DFT results

thermal ALD of Ru on Ru(0001) from Ru(MeCp)2, then O3, doses: 10 Pa for 2 s then 100 Pa for 10 s, with 5 s purges
functional: a mean-field microkinetic model on rev-vdW-DF2 (worse than guessing on published processes)
remark: this model missed its lab check; the model has no sink for the precursor's carbon, so any that stays limits growth; no sign that the precursor is stable; rests on which adsorbates are assumed to crowd each other; the precursor may go on decomposing, so the real window may end far lower; the film may be impure
top of the ALD temperature window over a 50 to 400 °C sweep: 400 °C

Rh(CH₂CHCH₂)₃ + HI + H₂ thermal ALD of Rh on an Rh(111) substrate, reactants dosed in the order listed, doses: 10 Pa for 2 s then 100 Pa for 10 s then 100 Pa for 10 s, with 5 s purges
functional: a mean-field microkinetic model on optB88-vdW//rev-vdW-DF2 (worse than guessing on published processes)
remark: this model missed its lab check; the model has no sink for the precursor's carbon, so any that stays limits growth; no sign that the precursor is stable; the window has gaps
top of the ALD temperature window over a 50 to 400 °C sweep: 400 °C

thermal ALD of Ir on Ir(211) from IrCp(CO)2, then N2H4, doses: 10 Pa for 2 s then 100 Pa for 10 s, with 5 s purges
functional: a mean-field microkinetic model on r²SCAN+rVV10//rev-vdW-DF2 (worse than guessing on published processes)
remark: this model missed its lab check; every site acts as a step edge in the model; the precursor already loosens a ligand as it lands; the model has no sink for the precursor's carbon, so any that stays limits growth; no sign that the precursor is stable
top of the ALD temperature window over a 50 to 400 °C sweep: 400 °C